Q: What does r²SCAN+rVV10 give for BaMg2Bi2(10-11) covered by Li2PdO2(001)?
A: The interfacial work of separation is 0.72 J/m2, the minimum atom–atom distance between film and substrate is 2.03 angstrom and the interface dipole Δ is -1.14 eV.

Task: estimate the r²SCAN+rVV10 result for V3B2(110) covered by Nb5Se4(110).
Answer: interfacial work of separation 2.75 J/m2, minimum atom–atom distance between film and substrate 2.45 angstrom and contact potential difference -1.25 eV

Task: estimate the r²SCAN+rVV10 result for GaS(0001) covered by K2O(110).
Answer: interfacial work of separation 0.32 J/m2, minimum atom–atom distance between film and substrate 3.18 angstrom and interface dipole Δ -1.43 eV

Q: What does r²SCAN+rVV10 give for Ag2SiO3(001) covered by TaAs2(10-1) (remark: this method failed a lab check: work of separation)?
A: The interfacial work of separation is 1.77 J/m2.

Q: What does r²SCAN+rVV10 give for Fd-3m Si(110) on F-43m InSb(110)?
A: The interfacial work of separation is 1.67 J/m2, the minimum atom–atom distance between film and substrate is 2.53 angstrom and the interface dipole Δ is 0.84 eV.

Q: What does r²SCAN+rVV10 give for Im-3m Mo(110) on I4/mcm CuAl2(211)?
A: The interfacial work of separation is 3.86 J/m2, the minimum atom–atom distance between film and substrate is 2.45 angstrom and the contact potential difference is 0.44 eV.

Q: What does r²SCAN+rVV10 give for YOF(0001) covered by Ba3Nb2O8(0001)?
A: The interfacial work of separation is 0.27 J/m2, the minimum atom–atom distance between film and substrate is 2.77 angstrom and the interface dipole Δ is -0.25 eV.

Q: What does r²SCAN+rVV10 give for FeNi3(100) covered by Ta(100)?
A: The interfacial work of separation is 4.90 J/m2, the minimum atom–atom distance between film and substrate is 2.37 angstrom and the contact potential difference is -0.33 eV.

Q: What does r²SCAN+rVV10 give for tetragonal ZrO2(001) covered by Nb2Se(001) (remark: this method failed a lab check: work of separation)?
A: The interfacial work of separation is 1.01 J/m2.

Q: What does r²SCAN+rVV10 give for P42/mnm ZnF2(110) on R-3m MgCN2(01-12)?
A: The interfacial work of separation is 0.92 J/m2, the minimum atom–atom distance between film and substrate is 1.90 angstrom and the interface dipole Δ is 1.30 eV.

Q: What does r²SCAN+rVV10 give for YVO4(100) covered by MoB2(01-12) (remark: this method failed a lab check: work of separation)?
A: The interfacial work of separation is 1.60 J/m2.

Task: estimate the r²SCAN+rVV10 result for WSi2(001) covered by IrO2(110).
Answer: interfacial work of separation 4.20 J/m2, minimum atom–atom distance between film and substrate 1.64 angstrom and contact potential difference 1.49 eV

Task: estimate the r²SCAN+rVV10 result for Zn(0001)/pseudobrookite-structured Ta3N5(011) (remark: this method failed its lab check).
Answer: interfacial work of separation 0.97 J/m2 and metal–substrate work of adhesion Wa (not exceeding 2σ_metal) 0.97 J/m2

Q: What does r²SCAN+rVV10 give for SrCaGe(001) covered by ScSb(100) (remark: this method failed a lab check: work of separation)?
A: The interfacial work of separation is 0.89 J/m2.

Q: What does r²SCAN+rVV10 give for W2B(001) covered by LiPb(10-11)?
A: The interfacial work of separation is 2.59 J/m2, the minimum atom–atom distance between film and substrate is 2.89 angstrom and the contact potential difference is -1.07 eV.

Q: What does r²SCAN+rVV10 give for In(101) on MgB-ended MgB2(10−14) (aluminium diboride structure)?
A: The interfacial work of separation is 1.45 J/m2, the metal–substrate work of adhesion Wa (not exceeding 2σ_metal) is 1.03 J/m2, the equilibrium wetting angle θeq is 0 degrees and the interfacial separation is 1.74 angstrom.